Calculated properties

With PET-OMAD-S (machine-learned potential), we obtain for Cu4RhSc5 (P4/mmm) a shear modulus (Hill average) of 42.15 GPa, a Young's modulus (Hill average) of 110.7 GPa, an elastic constant C11 of 135.1 GPa, an elastic constant C12 of 82.91 GPa, an elastic constant C13 of 78.18 GPa and an elastic constant C33 of 137.2 GPa.
With GGA-PBEsol, we obtain for Ni3Co (I4/mmm) a volume of 10 Å³ per atom.
Calculations on BaSbO3 (C2/m) with GGA-PBEsol yield an energy of formation of -2.2 eV per atom.
With r²SCAN, we obtain for Al2Rb2As2O (C2/m) a mean electron mass of 0.36 electron masses.
Calculations on AlO (Imm2) (biaxially strained by -1% in the (010) plane) with HSE yield a volume of 14 Å³ per atom.
Calculations on Ga3B3As4Bi2 (P3m1) (+3% uniaxial strain along [11-20]) with PET-OMAD-S (machine-learned potential) yield a volume of 21 Å³ per atom.
Calculations on Si7C6Ge (R3m) (under an applied pressure of 3 GPa) with rev-vdW-DF2 (remark: doubtful: the average over energy may be far from the value at the Fermi level itself, and can even change the other way) yield a density of states within about 0.4 eV of the Fermi level of 0.126 states/eV per atom.
With PBEsol+DMFT, we obtain for TaNbS4 (R3m) a computed band gap of 0.0 eV.